Simulation summary

Calculations on nitrogen on the oxygen site near the interface of a-SiO2 on a-InGaZnO4 (6.5 Å from interface 1 in a-InGaZnO4, coordinated by 1 Ga, 1 In and 1 Zn) with DFT-r2SCAN (remark: one site in one model; one charge is only metastable; the glass itself may hold the carrier; includes a wider rearrangement of the stack; not converged with the cell's size; an unsure charge correction; the same calculation in HSE06 missed its lab check) yield a +4/+3 CTL referenced to the VBM of amorphous InGaZnO4 of 1.67 eV.